Computed values

crystal  symmetry  system  functional  formation enthalpy [eV]
tetragonal Ta$_2$Mo  I4/mmm  neutral H interstitial, 27-atom cell, Ta-rich  r2SCAN  -0.38